Computed values

## BaAu6Sb4 in P-6
r2SCAN results
unscreened plasma energy of free electrons: 3.41 eV
least unscreened plasma energy over polarisations: 2.86 eV
lowest plasmon: 11.50 eV
plasmonic quality −ε1/ε2 at 633 nm: 0.18
sunlight absorbed by an opaque piece: 38 %
daylight through a 10 nm film: 22 %